According to DFT-r2SCAN, an O atom (of a hydroxyl; neighbours Ga at 1.90 Å (which has 4 O), Ga at 1.93 Å (4 O); H at 1.000 Å; 1.0 Å from the defect) at interstitial H (charge +1; as a hydroxyl; nearest metals Ga at 2.4 Å, Zn at 2.5 Å, Ga at 2.5 Å, Ga at 2.6 Å and Zn at 3.3 Å) in amorphous Ga-Zn oxide (Ga:Zn = 2:1) (remark: such values missed their lab check; a learned potential made the glass) has a ¹⁷O C_Q of 6.47 MHz and an EFG asymmetry parameter η of 0.41.
According to DFT-r2SCAN, an O atom (bonded to 3 Ga at 1.83 to 1.93 Å) in indium gallium oxide (amorphous, 1 In per 2 Ga) (quenched, defect-free, sample ID 5) (remark: such values missed their lab check; a learned potential made the glass) has a ¹⁷O C_Q of 6.34 MHz and an EFG asymmetry parameter η of 0.11.
According to DFT-r2SCAN, an O atom (bonded to 3 In and 1 Ga at 1.88 to 2.29 Å) in amorphous In-Ga-Zn oxide (In:Ga:Zn = 2:1:3) (defect-free, quenched sample 5) (remark: such values missed their lab check; a learned potential made the glass; the sign means little, as η is near 1) has a ¹⁷O C_Q of -3.37 MHz and an EFG asymmetry parameter η of 0.96.
According to LAK on r2SCAN geometries, an O atom (bonded to 2 In, 1 Ga and 1 Zn; 3.64 Å from the defect) at interstitial H (charge +1; as a hydroxyl; nearest metals Ga at 2.4 Å, Zn at 2.5 Å, Ga at 3.2 Å, Ga at 3.3 Å and In at 3.4 Å) in amorphous InGaZnO4 (cooled at 270 K/ps) (remark: such values missed their lab check; a learned potential made the glass) has a ¹⁷O C_Q of 0.94 MHz.
According to HSE06 on r2SCAN geometries, an O atom (bonded to 4 In at 2.10 to 2.34 Å) in amorphous In-Zn oxide (In:Zn = 5:1) (defect-free, quenched sample 4) (remark: such values missed their lab check; a learned potential made the glass) has a ¹⁷O C_Q of 2.59 MHz.
At the HSE06 on r2SCAN geometries level, an O atom (bonded to 1 In, 1 Ga and 1 Zn; 3.05 Å from the defect) at an O vacancy holding one H (charge -1; as H on metal; the missing O was bonded to 1 In, 2 Ga and 1 Zn; nearest metals Ga at 1.6 Å, Ga at 1.8 Å, Zn at 2.5 Å, In at 2.8 Å and Ga at 3.3 Å) in amorphous mixed oxide of indium, gallium and zinc in the atomic proportions 2:3:1 (remark: such values missed their lab check; a learned potential made the glass; metals trap two of the electrons, and in HSE06 such forms are almost never as stable as charge +1) shows a ¹⁷O C_Q of 4.81 MHz.
At the LAK on r2SCAN geometries level, an O atom (bonded to 3 In and 1 Zn; 2.72 Å from the defect) at interstitial H (charge -1; as H on metal; nearest metals In at 1.8 Å, In at 1.9 Å, Zn at 2.6 Å, In at 3.2 Å and Zn at 3.5 Å) in indium zinc oxide (amorphous, 2 In per 1 Zn) (remark: such values missed their lab check; a learned potential made the glass; usually not the lowest form at this charge) shows a ¹⁷O C_Q of 3.84 MHz.
According to HSE06 on r2SCAN geometries, an O atom (bonded to 1 In, 1 Ga and 1 Zn; 3.46 Å from the defect) at interstitial H (charge -1; as a hydroxyl; nearest metals Zn at 2.3 Å, Zn at 2.3 Å, Zn at 2.6 Å, Zn at 2.7 Å and In at 2.8 Å) in amorphous mixed oxide of indium, gallium and zinc in the atomic proportions 1:3:6 (remark: such values missed their lab check; a learned potential made the glass; metals trap two of the electrons, and in HSE06 such forms are almost never as stable as charge +1) has a ¹⁷O C_Q of 4.88 MHz.
According to LAK on r2SCAN geometries, an O atom (bonded to 4 In; 3.38 Å from the defect) at an O vacancy with one H 2.4 Å away (charge -1; as H on metal; the missing O was bonded to 1 In, 1 Ga and 2 Zn; the metals nearest to the vacant site are In at 1.7 Å, In at 1.9 Å, Ga at 2.5 Å, In at 2.5 Å and In at 3.4 Å) in amorphous mixed oxide of indium, gallium and zinc in the atomic proportions 3:2:1 (remark: such values missed their lab check; a learned potential made the glass; it may ionize in a larger cell; metals trap two of the electrons, and in HSE06 such forms are almost never as stable as charge +1) has a ¹⁷O C_Q of -1.20 MHz.
At the DFT-r2SCAN level, an O atom (bonded to 2 In, 1 Ga and 1 Zn at 2.01 to 2.15 Å) in amorphous In-Ga-Zn oxide (In:Ga:Zn = 5:1:3) (defect-free, quenched sample 6) (remark: such values missed their lab check; a learned potential made the glass) shows a ¹⁷O C_Q of 2.08 MHz and an EFG asymmetry parameter η of 0.54.
According to DFT-r2SCAN, an O atom (bonded to 4 In; 3.08 Å from the defect) at an O vacancy holding one H (charge +1; as H on metal; the missing O was bonded to 4 In; nearest metals In at 1.9 Å, In at 2.2 Å, In at 2.2 Å, In at 2.7 Å and In at 3.4 Å) in In$_2$O$_3$ in the amorphous state (remark: such values missed their lab check; a learned potential made the glass) has a ¹⁷O C_Q of 2.83 MHz and an EFG asymmetry parameter η of 0.10.
According to HSE06 on r2SCAN geometries, an O atom (bonded to 4 Zn; 2.97 Å from the defect) at an O vacancy (charge 0; the missing O was bonded to 1 Ga and 2 Zn; nearest metals Zn at 1.6 Å, Zn at 1.6 Å, Ga at 1.6 Å, Zn at 3.3 Å and Zn at 3.4 Å) in gallium zinc oxide (amorphous, 1 Ga per 2 Zn) (remark: such values missed their lab check; a learned potential made the glass) has a ¹⁷O C_Q of -2.34 MHz.
At the HSE06 on r2SCAN geometries level, an O atom (bonded to 1 In, 1 Ga and 2 Zn; 2.85 Å from the defect) at interstitial H (charge +1; as a hydroxyl; nearest metals Zn at 2.4 Å, Zn at 2.4 Å, In at 2.6 Å, Ga at 2.7 Å and In at 2.9 Å) in amorphous In-Ga-Zn oxide (In:Ga:Zn = 5:1:6) (remark: such values missed their lab check; a learned potential made the glass) shows a ¹⁷O C_Q of 2.06 MHz.
According to HSE06 on r2SCAN geometries, an O atom (bonded to 1 In, 2 Ga and 1 Zn at 1.89 to 2.44 Å) in amorphous mixed oxide of indium, gallium and zinc in the atomic proportions 4:1:1 (quenched, defect-free, sample ID 6) (remark: such values missed their lab check; a learned potential made the glass) has a ¹⁷O C_Q of 1.85 MHz.
According to HSE06 on r2SCAN geometries, an O atom (bonded to 3 Ga at 1.83 to 2.02 Å) in amorphous mixed oxide of indium, gallium and zinc in the atomic proportions 1:3:2 (quenched, defect-free, sample ID 6) (remark: such values missed their lab check; a learned potential made the glass) has a ¹⁷O C_Q of 3.49 MHz.
According to DFT-r2SCAN, an O atom (bonded to 1 Ga and 3 Zn; 3.17 Å from the defect) at an O vacancy holding two H (charge 0; as two H on metals; the missing O was bonded to 1 Ga and 2 Zn; nearest metals Ga at 1.8 Å, Zn at 2.0 Å, Zn at 2.1 Å, Zn at 2.8 Å and Zn at 3.7 Å) in gallium zinc oxide (amorphous, 1 Ga per 1 Zn) (remark: such values missed their lab check; a learned potential made the glass) has a ¹⁷O C_Q of -2.69 MHz and an EFG asymmetry parameter η of 0.70.
At the DFT-r2SCAN level, an O atom (bonded to 2 In and 1 Ga at 1.92 to 2.17 Å) in indium gallium oxide (amorphous, 3 In per 1 Ga) (quenched, defect-free, sample ID 5) (remark: such values missed their lab check; a learned potential made the glass) shows a ¹⁷O C_Q of 2.88 MHz and an EFG asymmetry parameter η of 0.64.
According to HSE06 on r2SCAN geometries, an O atom (bonded to 4 In; 3.49 Å from the defect) at interstitial H (charge +1; as a hydroxyl; nearest metals In at 2.6 Å, In at 2.6 Å, In at 2.8 Å, Ga at 2.8 Å and Ga at 3.0 Å) in indium gallium oxide (amorphous, 2 In per 1 Ga) (remark: such values missed their lab check; a learned potential made the glass; the sign means little, as η is near 1) has a ¹⁷O C_Q of -2.06 MHz.
At the HSE06 on r2SCAN geometries level, an O atom (bonded to 4 Zn; 3.27 Å from the defect) at an O vacancy (charge +2; the missing O was bonded to 2 Ga and 1 Zn; nearest metals Ga at 1.9 Å, Zn at 2.2 Å, Zn at 3.3 Å, Zn at 3.5 Å and Zn at 3.5 Å) in amorphous Ga-Zn oxide (Ga:Zn = 1:5) (remark: such values missed their lab check; a learned potential made the glass; includes a lasting rearrangement of the glass) shows a ¹⁷O C_Q of 3.35 MHz.
According to DFT-r2SCAN, an O atom (bonded to 2 Ga and 2 Zn at 1.84 to 2.11 Å) in gallium zinc oxide (amorphous, 5 Ga per 1 Zn) (quenched, defect-free, sample ID 8) (remark: such values missed their lab check; a learned potential made the glass) has a ¹⁷O C_Q of 2.49 MHz and an EFG asymmetry parameter η of 0.63.
At the DFT-r2SCAN level, an O atom (bonded to 4 Zn; 2.83 Å from the defect) at interstitial H (charge +1; as a hydroxyl; nearest metals Zn at 2.5 Å, In at 2.6 Å, Zn at 2.6 Å, Zn at 2.6 Å and In at 3.0 Å) in amorphous In-Zn oxide (In:Zn = 1:2) (remark: such values missed their lab check; a learned potential made the glass; includes a lasting rearrangement of the glass) shows a ¹⁷O C_Q of 1.79 MHz and an EFG asymmetry parameter η of 0.86.
According to DFT-r2SCAN, an O atom (neighbours Ga at 1.85 Å (which has 5 O), Ga at 1.97 Å (4 O), In at 2.17 Å (5 O), In at 2.54 Å (6 O); 2.48 Å from the defect) at an O vacancy holding two H (charge 0; as two H on metals; the missing O was bonded to 2 In and 2 Ga; nearest metals Ga at 2.2 Å, Ga at 2.2 Å, In at 2.3 Å, In at 2.8 Å and In at 3.4 Å) in indium gallium oxide (amorphous, 1 In per 1 Ga) (remark: such values missed their lab check; a learned potential made the glass; the sign means little, as η is near 1) has a ¹⁷O C_Q of -1.87 MHz and an EFG asymmetry parameter η of 0.98.
According to LAK on r2SCAN geometries, an O atom (bonded to 2 In and 2 Ga; 3.02 Å from the defect) at an O vacancy (charge 0; the missing O was bonded to 1 In and 2 Ga; nearest metals In at 1.5 Å, Ga at 1.6 Å, Ga at 2.4 Å, Zn at 2.7 Å and In at 3.4 Å) in amorphous mixed oxide of indium, gallium and zinc in the atomic proportions 3:1:1 (remark: such values missed their lab check; a learned potential made the glass) has a ¹⁷O C_Q of 3.02 MHz.
According to HSE06 on r2SCAN geometries, an O atom (bonded to 1 In, 1 Ga and 1 Zn; 3.22 Å from the defect) at an O vacancy holding one H (charge +1; as H on metal; the missing O was bonded to 1 In, 1 Ga and 1 Zn; nearest metals Ga at 1.9 Å, In at 2.1 Å, Zn at 2.2 Å, Ga at 3.5 Å and Zn at 3.6 Å) in amorphous In-Ga-Zn oxide (In:Ga:Zn = 1:4:1) (remark: such values missed their lab check; a learned potential made the glass) has a ¹⁷O C_Q of 5.30 MHz.
At the HSE06 on r2SCAN geometries level, an O atom (bonded to 3 Ga at 1.82 to 1.88 Å) (the lower in coupling of 2 such) in amorphous In-Ga oxide (In:Ga = 1:5) (defect-free, quenched sample 4) (remark: such values missed their lab check; a learned potential made the glass) shows a ¹⁷O C_Q of 4.44 MHz.
According to DFT-r2SCAN, an O atom (bonded to 1 In and 3 Zn; 2.94 Å from the defect) at an O vacancy (charge +2; the missing O was bonded to 1 In and 2 Zn; nearest metals Zn at 2.2 Å, In at 2.2 Å, Zn at 2.2 Å, Zn at 2.5 Å and Zn at 2.8 Å) in indium zinc oxide (amorphous, 1 In per 3 Zn) (remark: such values missed their lab check; a learned potential made the glass) has a ¹⁷O C_Q of -3.07 MHz and an EFG asymmetry parameter η of 0.77.
According to DFT-r2SCAN, an O atom (bonded to 1 In and 3 Zn; 2.96 Å from the defect) at an O vacancy with one H 4.0 Å away (charge -1; as H on metal; the missing O was bonded to 4 Zn; the metals nearest to the vacant site are In at 1.9 Å, Zn at 2.0 Å, Zn at 2.0 Å, Zn at 2.0 Å and In at 3.2 Å) in indium zinc oxide (amorphous, 1 In per 5 Zn) (remark: such values missed their lab check; a learned potential made the glass; it may ionize in a larger cell; metals trap two of the electrons, and in HSE06 such forms are almost never as stable as charge +1) has a ¹⁷O C_Q of 3.37 MHz and an EFG asymmetry parameter η of 0.25.
At the DFT-r2SCAN level, an O atom (bonded to 4 Ga; 3.50 Å from the defect) at an O vacancy (charge +2; the missing O was bonded to 3 Ga; nearest metals Ga at 2.4 Å, Ga at 2.5 Å, Ga at 2.7 Å, Ga at 3.1 Å and Ga at 3.7 Å) in Ga$_2$O$_3$ in the amorphous state (remark: such values missed their lab check; a learned potential made the glass; includes a lasting rearrangement of the glass) shows a ¹⁷O C_Q of 2.24 MHz and an EFG asymmetry parameter η of 0.59.
According to DFT-r2SCAN, an O atom (bonded to 1 In, 1 Ga and 1 Zn at 1.82 to 2.11 Å) in amorphous mixed oxide of indium, gallium and zinc in the atomic proportions 1:2:1 (quenched, defect-free, sample ID 8) (remark: such values missed their lab check; a learned potential made the glass) has a ¹⁷O C_Q of 4.28 MHz and an EFG asymmetry parameter η of 0.78.
At the DFT-r2SCAN level, an O atom (bonded to 3 In and 1 Zn; 3.50 Å from the defect) at interstitial H (charge -1; as a hydroxyl; nearest metals In at 2.6 Å, In at 2.6 Å, In at 2.8 Å, In at 2.9 Å and Zn at 2.9 Å) in amorphous In-Ga-Zn oxide (In:Ga:Zn = 10:1:1) (remark: such values missed their lab check; a learned potential made the glass; metals trap two of the electrons, and in HSE06 such forms are almost never as stable as charge +1; includes a lasting rearrangement of the glass) shows a ¹⁷O C_Q of 4.03 MHz and an EFG asymmetry parameter η of 0.55.